Simulation summary

Pd$_{2}$AgZn (space group Fm$\bar{3}$m), neutral Ag-on-Pd antisite defect, 32-atom supercell; HISS; electronic density of states near the Fermi level (within about 0.4 eV): 0.196 states/eV per atom
Cd$_{3}$Zn$_{4}$O$_{7}$ (space group R3m); HSEsol; computed max. energy gap near E$_{F}$: 1.137 eV; computed energy separation between the highest filled and lowest empty states: 1.137 eV
Ba3Au2Zn2As4 (space group P-3m1), Cd substituting for Au, 1 in 6; HSE06 (remark: doubtful); net magnetic moment of the simulation cell (spin only): 0.499 μB; maximum site-projected spin moment: 0.041 μB
(100) YScTe surface (space group P4/nmm), film thickness 12.6 Å; PBEsol; surface energy per unit area: 1.0 J/m^2
Sc$_{5}$Si$_{2}$Te$_{2}$ (space group Cmce); r2SCAN+SOC (remark: doubtful: it includes the strain energy of another functional's geometry); enthalpy of formation: -1.1 eV/atom
Ba$_{3}$MgY$_{3}$Se$_{8}$ (space group R$\bar{3}$m); r2SCAN+SOC; electronic density of states near the Fermi level (within about 0.4 eV): 0.217 states/eV per atom
Al$_{2}$Ga$_{4}$P$_{5}$As (space group P1); HSE06; enthalpy of formation: -0.6 eV/atom
Y$_{3}$RuAl$_{3}$Sn$_{2}$ (space group P$\bar{6}$2m); PET-MAD-S 1.6 (machine-learned potential); G$_{Hill}$: 52.69 GPa; modulus of elasticity (Hill average): 128.4 GPa; stiffness matrix element C11: 121.9 GPa; stiffness matrix element C12: 43.02 GPa; stiffness matrix element C13: 49.26 GPa; stiffness matrix element C33: 165.2 GPa
Mg$_{5}$NiO$_{6}$ (space group C2/m); PBEsol; computed max. energy gap near E$_{F}$: 1.431 eV; computed energy separation between the highest filled and lowest empty states: 1.431 eV
(100) CaPd$_{4}$Bi$_{2}$ surface (space group P4$_{2}$/mnm), film thickness 4.0 Å; PBEsol; E$_{vac}$ − E$_{F}$: 4.3 eV
tetragonal sodium tetrahydroaluminate; LDA (remark: doubtful: it includes the strain energy of another functional's geometry); enthalpy of formation: -0.2 eV/atom [measured: formation enthalpy -27 kcal/mol (298 K)]
RbGaP (space group C2/m), neutral vacancy on the Ga sublattice, 36-atom supercell; PBEsol (remark: doubtful); net magnetic moment of the simulation cell (spin only): 0.500 μB; maximum site-projected spin moment: 0.108 μB
Ni$_{5}$GeS$_{2}$ (space group I4/mmm), O on the S site, substituted fraction x = 1/8; HSE06; near-E$_{F}$ spin polarization: 30.59 %; maximum site-projected spin moment: 0.861 μB
In$_{4}$AlN$_{5}$ (space group Cm); PET-MAD-S 1.6 (machine-learned potential); enthalpy of formation: -0.4 eV/atom
Ta2W3MoN6 (space group P3m1), neutral Ta-on-Mo antisite, 48-atom cell; HSE06; electronic density of states near the Fermi level (within about 0.4 eV): 0.429 states/eV per atom
Cd$_{2}$ZnTe$_{3}$ (space group P1), vanadium on the Zn site (site 2 of 2), substituted fraction x = 1/4; MACE-MPA-0 (machine-learned potential); substitutional energy: 1.5 eV